Computed values

r2SCAN meta-GGA run on Bi₂SnHf₆ [P6̄2m], uniaxial strain ε = -3% along [0001] finished: V/N = 23 Å³ per atom
r2SCAN meta-GGA run on Cu₂MgCa₂ [Immm] finished: ΔH_f = -0.1 eV per atom
evGW@r2SCAN run on ordered Hf₀.₅Ti₀.₅O₂ [I4̄m2] finished: theoretical electronic band gap = 5.0 eV; vs expt.: Hf0.5Ti0.5O2 (orthorhombic, Pbcn): optical gap = 3.42 eV (film, annealed, indirect allowed transition, XPS Hf:Ti 0.38:0.62, optical absorption)
HSE06 hybrid DFT run on ZrCaSeO₆ [P312], +1.6% biaxial (112̄0) strain at constant perpendicular cell length finished: mean nearest-neighbor separation = 1.906 angstrom, shortest O nearest-neighbour distance = 1.798 angstrom, largest O–ligand distance in the first coordination shell = 1.805 angstrom